DFT results

crystal, space group, system, theory, remark, result
tetragonal Li3UO4, No. 139, "+3% uniaxial strain along [100], other dimensions held", PBEsol, without LO-TO splitting, highest Γ-point phonon frequency 604 cm^-1
monoclinic ScBiSb2Se2Te4, No. 6, +1% biaxial strain in the (010) plane, PET-MAD-S 1.6+D3(BJ) (machine-learned potential), -, ΔE vs. the undeformed cell 0.995 meV/atom; mean in-plane stress σ∥ (positive = tensile) 0.497 GPa
monoclinic ordered Cu2Al0.5Ga0.5S3, No. 8, +1.2% biaxial strain in the (001) plane, PET-OMAD-S (machine-learned potential), -, minimum optical phonon frequency ω_min at the Γ point (imaginary modes negative) 61.52 cm^-1
full-Heusler FeCo2Ge, -, -, r2SCAN, -, mean atomic volume 11.6 Å³ per atom
tetragonal Hf3Te2, No. 139, +1.5% uniaxial strain along [100], r2SCAN+D3(BJ), -, minimum optical phonon frequency ω_min at the Γ point (imaginary modes negative) 59.31 cm^-1
rhombohedral WTe3Se8, No. 166, at 4 GPa, rVV10, -, mean atomic volume 25.7 Å³ per atom
cubic caesium hexafluorotitanate, No. 225, -, vdW-DF2, -, enthalpy of formation -3.54 eV/atom
KLiZn3O4, Cm, -, r2SCAN+D4, doubtful: it includes the strain energy of another functional's geometry, enthalpy of formation -1.72 eV/atom
tetragonal silver cadmium iodide, No. 111, -, PBEsol, -, directional harmonic mean hole mass ⟨1/mh*⟩⁻¹ 0.538 m_0; GH 6.20 GPa; VRH Young's modulus 16.49 GPa; elastic stiffness constant C11 20.60 GPa; elastic stiffness constant C12 12.39 GPa
TaMo2N3, Amm2, -, vdW-DF2, -, enthalpy of formation -0.51 eV/atom
Zr2TiGeO8, Pmmm, -, PBEsol, -, maximum phonon frequency at Γ (simulation cell) 847.2 cm^-1
Zr2P2O, C2/m, -2% biaxial strain in the (100) plane, HISS+SOC, -, mean atomic volume 18.3 Å³ per atom
cubic ZrRu2Si, No. 225, -1% uniaxial strain along [001], GW (G₀W₀@r2SCAN), -, calculated Eg 0.59 eV
trigonal SrLaCu2P2, No. 164, -, HSE06, -, calculated Eg 0.00 eV
cubic In4BiP3, No. 215, -, PET-OMAD-S (machine-learned potential), -, transverse sound velocity vt of the polycrystalline aggregate 2.036 km s⁻¹; elastic Debye temperature θD 223.0 K
rhombohedral IGZO, No. 160, -, PBEsol, doubtful, static dielectric constant ε0 11.5